Calculated properties

* trigonal NbTiCAs [P-3m1], neutral C on the As site (C_As), 32-atom supercell, referenced to the pure elements: DFT (r2SCAN) defect formation energy 2.53 eV